We ran r2SCAN+rVV10 on TlAuSnTe₂ (#13) and found that its Tl 6s orbital occupancy per atom is 1.9, its occupied Tl 6s band center relative to the Fermi level is -5.29 eV, its Tl 6p orbital occupancy per atom is 1.2, its Au 5d orbital occupancy per atom is 9.6, its occupied Au 5d band center relative to the Fermi level is -4.82 eV and its Sn 5s orbital occupancy per atom is 1.8.
We ran DFT (r2SCAN) on Y2PdAg (P21/m) and found that its Y 4d orbital occupancy per atom is 2.0, its occupied Y 4d band center relative to the Fermi level is -1.97 eV, its Pd 4d orbital occupancy per atom is 9.3, its occupied Pd 4d band center relative to the Fermi level is -3.34 eV, its Ag 4d orbital occupancy per atom is 9.7 and its occupied Ag 4d band center relative to the Fermi level is -5.60 eV.
We ran DFT (r2SCAN) on La₆Ir₃Au (#11) and found that its La 5d orbital occupancy per atom is 2.1, its occupied La 5d band center relative to the Fermi level is -2.27 eV, its La 4f orbital occupancy per atom is 0.2, its occupied La 4f band center relative to the Fermi level is -2.32 eV, its Ir 5d orbital occupancy per atom is 8.0 and its occupied Ir 5d band center relative to the Fermi level is -2.73 eV.
We ran DFT (r2SCAN) on ThV2Si2C (P4/mmm) and found that its Th 6d orbital occupancy per atom is 2.8, its Th 5f orbital occupancy per atom is 0.6, its occupied Th 5f band center relative to the Fermi level is -1.85 eV, its V 3d orbital occupancy per atom is 3.9, its occupied V 3d band center relative to the Fermi level is -2.34 eV and its Si 3p orbital occupancy per atom is 2.8.
When Fe₃Sb(PO₄)₆ (#146) is calculated with r2SCAN+U, the P 3p orbital occupancy per atom is 1.0, the occupied P 3p band center relative to the Fermi level is -5.07 eV, the O 2p orbital occupancy per atom is 5.0 and the occupied O 2p band center relative to the Fermi level is -2.94 eV.
We ran DFT (r2SCAN) on Ru2Sn13 (P-1) and found that its Ru 4d orbital occupancy per atom is 7.6, its occupied Ru 4d band center relative to the Fermi level is -2.44 eV, its Sn 5s orbital occupancy per atom is 1.5, its occupied Sn 5s band center relative to the Fermi level is -7.10 eV, its Sn 5p orbital occupancy per atom is 2.4 and its occupied Sn 5p band center relative to the Fermi level is -3.44 eV.
We ran DFT (r2SCAN) on Nb2VRu9 (P4/mmm) and found that its Nb 4d orbital occupancy per atom is 4.1, its occupied Nb 4d band center relative to the Fermi level is -2.86 eV, its V 3d orbital occupancy per atom is 3.8, its occupied V 3d band center relative to the Fermi level is -2.07 eV, its Ru 4d orbital occupancy per atom is 7.2 and its occupied Ru 4d band center relative to the Fermi level is -2.74 eV.
We ran DFT (r2SCAN) on Ba2Ga3Al4Sn (P-4m2) and found that its Ba 5p orbital occupancy per atom is 5.9, its occupied Ba 5p band center relative to the Fermi level is -13.95 eV, its Ga 4s orbital occupancy per atom is 1.2, its occupied Ga 4s band center relative to the Fermi level is -6.58 eV, its Ga 4p orbital occupancy per atom is 2.5 and its occupied Ga 4p band center relative to the Fermi level is -2.93 eV.
When Rb2UHfS6 (R-3m) is calculated with r2SCAN+rVV10, the S 3p orbital occupancy per atom is 4.5 and the occupied S 3p band center relative to the valence band maximum is -2.27 eV.
We ran DFT (r2SCAN) on Ru₂HfSi (#225) and found that its Ru 4d orbital occupancy per atom is 7.5, its occupied Ru 4d band center relative to the valence band maximum is -3.18 eV, its Hf 5d orbital occupancy per atom is 3.0, its occupied Hf 5d band center relative to the valence band maximum is -3.76 eV, its Si 3p orbital occupancy per atom is 2.7 and its occupied Si 3p band center relative to the valence band maximum is -4.90 eV.
When YScRuPd (F-43m) is calculated with DFT (r2SCAN), the Y 4d orbital occupancy per atom is 2.1, the occupied Y 4d band center relative to the Fermi level is -2.43 eV, the Sc 3d orbital occupancy per atom is 1.7, the occupied Sc 3d band center relative to the Fermi level is -2.04 eV, the Ru 4d orbital occupancy per atom is 7.6 and the occupied Ru 4d band center relative to the Fermi level is -1.73 eV.
We ran DFT (r2SCAN) on Sr2Cu4SnSb3 (P-4m2) and found that its Sb 5s orbital occupancy per atom is 1.7, its occupied Sb 5s band center relative to the Fermi level is -9.69 eV, its Sb 5p orbital occupancy per atom is 4.2 and its occupied Sb 5p band center relative to the Fermi level is -3.09 eV.